| Compound | Symmetry | Theory | Spin-splitting energy ΔE (VB) [meV] | α (VB spin splitting) [eV Å] | CB spin splitting [meV] | Spin-splitting coefficient αCB [eV Å] |
|---|---|---|---|---|---|---|
| orthorhombic barium nickel scandium sulfide (BaNiSc₂S₄) | Cmcm | r²SCAN + SOC | 0.00 | 0.00 | 0.00 | 0.00 |
| RbNa2NpO5 | Immm | r²SCAN + SOC | 0.00 | 0.00 | 0.00 | 0.00 |
| triclinic C₁₆H₁₃N₃O₄ | P1̄ | r²SCAN + SOC | 0.00 | 0.00 | 0.00 | 0.00 |
| orthorhombic NH₄ScF₄ | Pnma | r²SCAN + SOC | 0.00 | 0.00 | 0.00 | 0.00 |